First-principles data

Calculations on the reaction Zn-O + H2 → Zn-H + H-O of one molecule with one Zn-O bond in amorphous Zn2SiO4 (at one 1.94 Å bond picked as typical, with the attacked Zn bonded to 4 O, and the leaving O to 1 Si and 2 Zn at angles of 101° and 134° to the bond, in the product) with r2SCAN+rVV10 (remark: a learned potential made the glass; other bonds change too; reducing the cations instead may be far more favourable) yield a Bader charge on the attacked Zn atom of 1.12 e, a net Bader charge on the departing O of -1.46 e, a Bader charge on the attacking H atom of the molecule of -0.38 e and a net Bader charge on the transferring H of 0.65 e.